Computed values

Ga-Zn-O in the amorphous phase (Ga:Zn at. ratio 1:2), O atom (bonded to 1 Ga and 3 Zn; 3.19 Å from the defect) at an O vacancy (charge 0; the missing O was bonded to 4 Zn; nearest metals Zn at 1.7 Å, Zn at 1.8 Å, Zn at 2.0 Å, Zn at 3.1 Å and Zn at 3.3 Å)
functional: HSE06 on r2SCAN geometries
remark: such values missed their lab check; a learned potential made the glass
¹⁷O quadrupolar coupling constant C_Q: -3.14 MHz

a-In2O3, O atom (bonded to 4 In; to 3 In without the defect; 2.64 Å from the defect) at interstitial H (charge -1; as H on metal; nearest metals In at 2.0 Å, In at 2.1 Å, In at 2.4 Å, In at 2.8 Å and In at 3.3 Å)
functional: LAK on r2SCAN geometries
remark: such values missed their lab check; a learned potential made the glass; usually not the lowest form at this charge; the sign means little, as η is near 1
¹⁷O quadrupolar coupling constant C_Q: -2.98 MHz

Ga-Zn-O in the amorphous phase (Ga:Zn at. ratio 5:1), O atom (bonded to 3 Ga; 2.82 Å from the defect) at an O vacancy holding one H (charge +1; as H on metal; the missing O was bonded to 3 Ga; nearest metals Ga at 1.7 Å, Ga at 1.8 Å, Ga at 2.6 Å, Ga at 3.3 Å and Ga at 3.4 Å)
functional: HSE06 on r2SCAN geometries
remark: such values missed their lab check; a learned potential made the glass; includes a lasting rearrangement of the glass
¹⁷O quadrupolar coupling constant C_Q: 6.61 MHz

amorphous In-Ga-Zn oxide (In:Ga:Zn = 5:1:3), O atom (bonded to 3 In and 1 Zn; 2.66 Å from the defect) at interstitial H (charge -1; as a hydroxyl; nearest metals Zn at 2.5 Å, Zn at 2.8 Å, In at 2.8 Å, In at 2.8 Å and Zn at 2.8 Å)
functional: HSE06 on r2SCAN geometries
remark: such values missed their lab check; a learned potential made the glass; it may ionize in a larger cell; metals trap two of the electrons, and in HSE06 such forms are almost never as stable as charge +1; includes a lasting rearrangement of the glass
¹⁷O quadrupolar coupling constant C_Q: 3.50 MHz